Calculated properties

When a palladium atom occupying a platinum lattice site (site 2 of 3) in Zn4Pt3Rh (No. 123) (16.7% Pd) is calculated with HSE06 hybrid DFT, the density of states within about 0.4 eV of the Fermi level is 0.163 states/eV per atom. When Rh2B (No. 62) is calculated with vdW-DF-cx, the density of states within about 0.4 eV of the Fermi level is 0.757 states/eV per atom. When neutral antisite tin on the germanium sublattice (site 5 of 10) in SnGe5 (No. 156) (48-atom cell, Sn-rich) is calculated with HSE06 hybrid DFT (remark: doubtful: it includes the strain energy of another functional's geometry), the formation energy is 0.22 eV. When a barium atom occupying an yttrium lattice site in YKSiS4 (No. 4) (1 in 4) is calculated with r2SCAN meta-GGA, the lattice constant a is 6.620 Å, the lattice constant b is 6.531 Å, the lattice constant c is 8.729 Å, the mean distance from the doped site to its 7 nearest neighbours is 3.148 Å and the change in volume per atom is 3.281 %.